Simulation summary

We ran DFT-HSE06 on C4H16CaCl2N8O4 in P21/c and found that its theoretical band gap E_g is 6.9 eV.

We ran DFT-HSE06 on yttrium tungsten oxide (Y2W2O9) in P21/c and found that its theoretical band gap E_g is 4.7 eV.

We ran DFT-HSE06 on C15H18F2O4 in P21 and found that its theoretical band gap E_g is 5.6 eV.

When chromium manganese carbide (CrMn2C) in P21/m is calculated with DFT-r2SCAN, the theoretical band gap E_g is 0.0 eV.

When cesium lithium bromide (CsLi2Br3) in Immm is calculated with r2SCAN+rVV10, the theoretical band gap E_g is 5.1 eV.

We ran DFT-HSE06 on NaTl3Pa2S6 in C2/m and found that its theoretical band gap E_g is 1.6 eV.

We ran DFT-HSE06 on intermetallic SrMgRh4 in F-43m and found that its theoretical band gap E_g is 0.0 eV.

When cesium rubidium neptunium sulfide (CsRb3Np2S6) in C2/m is calculated with DFT-HSE06, the theoretical band gap E_g is 2.2 eV.

We ran DFT-HSE06 on intermetallic VMnIrAl in F-43m and found that its theoretical band gap E_g is 0.5 eV.

We ran DFT-r2SCAN on intermetallic Y2MnGa10 in I4/mmm and found that its theoretical band gap E_g is 0.0 eV.

We ran DFT-HSE06 on BeSrAsF in P4/nmm and found that its theoretical band gap E_g is 1.8 eV.

When GaRhO3 in R-3 is calculated with DFT-HSE06, the theoretical band gap E_g is 3.4 eV.